First-principles data

| compound | symmetry | system | functional | remark | result |
|---|---|---|---|---|---|
| CaIr2SiGe | I4mm, no. 107 | neutral Va_Ca, 25-atom cell | vdW-DF-cx | - | density of states within about 0.4 eV of the Fermi energy 0.340 states/eV per atom |
| LaVOSe2 (0 1 0) surface | C2/m, no. 12 | 5.8 Å film | DFT-r2SCAN | - | total magnetic moment per atom 0.33 Bohr magnetons per atom |
| VTiTaO6 | P42nm | neutral Ti-on-V antisite, 36-atom cell | DFT-HSE06 | doubtful: the run may have ended in a false, metastable or unconverged electronic or spin state | calculated largest gap near EF 1.546 eV; calculated gap between the highest occupied and lowest unoccupied levels 0.000 eV; maximum local spin moment 1.838 μB |
| Sn3GeO8 | C222, no. 21 | neutral Va_O (site 2 of 3), 36-atom cell | DFT-r2SCAN | - | calculated largest gap near EF 1.452 eV; calculated gap between the highest occupied and lowest unoccupied levels 1.452 eV |
| Hf5AlPb2 (1 0 1) surface | I4/mcm, no. 140 | 9.8 Å film | DFT-HSE06 | - | density of states within about 0.2 eV of the Fermi energy 0.667 states/eV per atom |
| Co3Si | P63/mmc | - | revTPSS | - | density of states within about 0.4 eV of the Fermi energy 1.182 states/eV per atom |
| Cs2AsBr5 | I4mm, no. 107 | neutral Va_Cs, 32-atom cell, from the pure elements | DFT-PBEsol | - | formation energy 4.50 eV |
| CaPb2Br6 | - | neutral Pb-on-Br antisite (next to 3 Pb) in a sheet, 27-atom cell | DFT-r2SCAN | - | total magnetization of the cell 1 μB; maximum local spin moment 0.349 μB |
| Rb2VF2Cl4 | C2/m | (110) surface, 11.2 Å film | DFT-HSE06 | - | maximum local spin moment 0.810 μB |
| Au2SnBi2 | P-1, no. 2 | Hg_Au (7-fold site), 1 in 12 | DFT-PBEsol | - | a-axis length 4.115 angstrom; b-axis lattice constant 5.936 angstrom; c 10.57 angstrom; average of the 7 shortest interatomic distances from the doping site 3.076 angstrom; per-atom volume change ΔV/V0 -1.171 % |
| Sr3CaFe4O12 | P4/mmm, no. 123 | - | DFT-r2SCAN | - | a-axis length 5.385 angstrom; c 7.614 angstrom |
| Bi3AsSe2 | C2/c | neutral Bi vacancy (site 2 of 2), 36-atom cell, from the pure elements | optB86b-vdW | doubtful: it includes the strain energy of another functional's geometry | formation energy 0.11 eV |
| La2Rh2Au (1 1 0) surface | Cmmm, no. 65 | 11.4 Å film | HISS | doubtful: it includes the strain energy of another functional's geometry | specific surface energy 1.13 J/m² |
| IrNi2InB | P2/m, no. 10 | Ga_B, 1 in 6 | DFT-PBEsol | - | a-axis length 3.988 angstrom; b-axis lattice constant 3.974 angstrom; c 4.123 angstrom; average of the 6 shortest interatomic distances from the doping site 2.396 angstrom; per-atom volume change ΔV/V0 3.744 % |
| D022 NbAl3 | I4/mmm, no. 139 | La_Nb, 1 in 9 | r2SCAN+SOC | - | substitution energy E_sub 3.01 eV |
| Fe3PdNi6 | P2_1/m, no. 11 | - | EAM (force field) | - | lowest optical-branch frequency at the BZ center (negative for an imaginary mode) 78.08 cm⁻¹ |
| Ta9Co2S6 | P-62m, no. 189 | Ni_Co, 1 in 4 | AM05 | - | density of states within about 0.4 eV of the Fermi energy 0.518 states/eV per atom |
| ZnInGeAs3 | Cm | Cu substituting for Zn, 1 in 6 | r2SCAN+SOC | - | density of states within about 0.4 eV of the Fermi energy 0.141 states/eV per atom |
| MAX-phase Mo2GaC | - | Pd_Ga, 1 in 8 | HSE03 | - | density of states within about 0.4 eV of the Fermi energy 0.468 states/eV per atom |
| Mn2PtNi9 | Cmmm, no. 65 | neutral Pt_Ni (site 4 of 4), 24-atom cell, from the pure elements | rev-vdW-DF2 | doubtful: it includes the strain energy of another functional's geometry | formation energy -0.12 eV |
| Nb8Au (1 0 1) surface | I4/mmm, no. 139 | 12.7 Å film | DFT-r2SCAN | - | density of states within about 0.2 eV of the Fermi energy 0.959 states/eV per atom |
| Ti6In2N | P4/mmm, no. 123 | Ga_In, 1 in 8 | r2SCAN+SOC | - | density of states within about 0.4 eV of the Fermi energy 1.040 states/eV per atom |
| CuSn4 | P4/nbm | (101) surface, 4.3 Å film | r2SCAN+SOC | - | E_vac − EF 4.43 eV |
| MgHfZn2 | P4/mmm | - | DFT-r2SCAN | - | average volume per atom 17.3 A^3/atom |